1. InGaZnO4 in P2/m, Zn on Ga's site, Ga and Zn ordered in rows, charge 0, spin 1/2, about Cs symmetry, nucleus: Zn with 4 O at 1.94 to 1.98 Å, part of the defect, 2.52 Å from the atom with the most spin: DD-PBE0 on HSE06 geometries (remark: the isotropic part lacks core polarization) isotropic ⁶⁷Zn hyperfine coupling a -20.2 MHz, axial ⁶⁷Zn hyperfine coupling b (A∥ = a + 2b) 2.23 MHz
2. diamond cubic Si in Fd-3m, complex of B at a substitutional site and Zn at a substitutional site, charge 0, spin 1/2, about Cs symmetry, nucleus: Zn with 3 Si at 2.34 to 2.42 Å, part of the defect, 2.42 Å from the atom with the most spin: DD-PBE0 on HSE06 geometries (remark: the ground state is unsure; probably depends on the cell's size; the isotropic part lacks core polarization) isotropic ⁶⁷Zn hyperfine coupling a -15.4 MHz, axial ⁶⁷Zn hyperfine coupling b (A∥ = a + 2b) 8.44 MHz
3. zincite (ZnO), Cu atom occupying a Zn lattice site, charge 0, spin 1/2, about Cs symmetry, nucleus: Zn with 4 O at 1.96 to 1.99 Å, 3.17 Å from the atom with the most spin: PBEsol on HSE06 geometries (remark: not a gapped ground state in this method; its structure isn't quite that of the measured centre; the isotropic part lacks core polarization) isotropic ⁶⁷Zn hyperfine coupling a -2.14 MHz, axial ⁶⁷Zn hyperfine coupling b (A∥ = a + 2b) -0.71 MHz